{"formula": "cubic La4Pb3", "sg": "I-43d", "case": "r2SCAN-optimized geometry", "xc": "LAK", "remark": "its Fermi surface is small, so slight doping could change this greatly; it has a gap, or nearly one, in some functional, so may be no metal", "mean Fermi velocity [×10⁵ m/s]": 3.64}
{"formula": "cubic NaPd3O4", "sg": "Pm-3n", "case": "r2SCAN-optimized geometry", "xc": "LAK", "mean Fermi velocity [×10⁵ m/s]": 3.75}
{"formula": "orthorhombic Y3WB7", "sg": "Cmcm", "case": "r2SCAN-relaxed structure, a < c < b", "xc": "HSE06 hybrid DFT", "mean Fermi velocity [×10⁵ m/s]": 3.92}
{"formula": "tetragonal KIn4", "sg": "I4/mmm", "case": "r2SCAN-optimized geometry", "xc": "DFT (PBEsol)", "mean Fermi velocity [×10⁵ m/s]": 9.58}
{"formula": "Mo3Te4", "sg": "R-3", "case": "r2SCAN structure", "xc": "DFT (PBEsol)", "mean Fermi velocity [×10⁵ m/s]": 2.06}
{"formula": "hexagonal MgAu2Ga", "sg": "P6_3/mmc", "case": "r2SCAN-optimized geometry", "xc": "r2SCAN meta-GGA", "mean Fermi velocity [×10⁵ m/s]": 12.2}
{"formula": "tetragonal LaGa6", "sg": "P4/nbm", "case": "r2SCAN-optimized geometry", "xc": "DFT (PBEsol)", "mean Fermi velocity [×10⁵ m/s]": 8.39}
{"formula": "HfNiP", "sg": "Pnma", "case": "r2SCAN structure, axes b < a < c", "xc": "LAK", "mean Fermi velocity [×10⁵ m/s]": 3.18}
{"formula": "tetragonal Ba3Rh4Ge16", "sg": "I4/mmm", "case": "r2SCAN-optimized geometry", "xc": "r²SCAN+SOC", "mean Fermi velocity [×10⁵ m/s]": 4.02}
{"formula": "orthorhombic Sc5Re2C7", "sg": "Cmmm", "case": "DFT-r2SCAN optimised structure, c0 < a0 < b0", "xc": "LAK", "mean Fermi velocity [×10⁵ m/s]": 5.19}
{"formula": "pyrite-type platinum dibismuthide", "case": "r2SCAN-optimized geometry", "xc": "r²SCAN+SOC", "remark": "without dispersion, so weakly bound layers or chains may lie too far apart", "mean Fermi velocity [×10⁵ m/s]": 5.23}
{"formula": "orthorhombic Hf5Pd9P7", "sg": "Amm2", "case": "r2SCAN-relaxed structure, a < c < b", "xc": "r²SCAN+SOC", "mean Fermi velocity [×10⁵ m/s]": 2.48}